First-principles data

[HSE06] La6O10 (C2/m): calculated band gap = 5.28 eV
[r2SCAN+D4] TaTe2 (C2/m): mean surface energy of the equilibrium shape = 0.36 J/m², share of the equilibrium shape on its main form of face = 33 %, flatness of the equilibrium shape = 1.91, elongation of the equilibrium shape = 1.17, sphericity of the equilibrium shape = 0.84, formation energy of a 5 nm particle = -0.325 eV per atom